Calculated properties

HSE gives a defect pair of interstitial H and a Ga substitutional on Si in zinc blende SiGe (F-43m, cubic) (an ordered alloy, charge -1, spin 1/2, about Cs symmetry, nucleus: Si with 4 Ge at 2.38 to 2.40 Å, 8.23 Å from the atom with the most spin) (remark: this charge is never the stable one; probably depends on the cell's size; the isotropic part lacks core polarization) an isotropic ²⁹Si hyperfine coupling a of -20.4 MHz and an axial ²⁹Si hyperfine coupling b (A∥ = a + 2b) of -0.85 MHz. HSE predicts that a defect pair of an O self-interstitial and a Zr substitutional on Si in α-quartz SiO₂ (P3₂21, trigonal) (charge -1, spin 1/2, about C1 symmetry, nucleus: Si with 4 O at 1.59 to 1.63 Å, 2.92 Å from the atom with the most spin) (remark: the isotropic part lacks core polarization) has an isotropic ²⁹Si hyperfine coupling a of 1.25 MHz and an axial ²⁹Si hyperfine coupling b (A∥ = a + 2b) of -0.44 MHz. PBEsol on HSE06 geometries gives interstitial Ca in diamond cubic Si (Fd-3m) (charge 0, spin 1, about C3v symmetry, nucleus: Si with 4 Si at 2.34 to 2.49 Å and 1 Ca at 2.82 Å, 2.82 Å from the atom with the most spin, mean of 3 alike) (remark: probably depends on the cell's size; the isotropic part lacks core polarization) an isotropic ²⁹Si hyperfine coupling a of 1.48 MHz and an axial ²⁹Si hyperfine coupling b (A∥ = a + 2b) of -0.73 MHz. HSE predicts that a defect pair of a Ge substitutional on Si and a C substitutional on Si in beta-Si₃N₄ (P6₃/m, hexagonal) (charge -1, spin 1/2, about C1 symmetry, nucleus: Si with 4 N at 1.72 to 1.75 Å, 2.75 Å from the atom with the most spin) (remark: the isotropic part lacks core polarization) has an isotropic ²⁹Si hyperfine coupling a of -45.2 MHz and an axial ²⁹Si hyperfine coupling b (A∥ = a + 2b) of -2.22 MHz.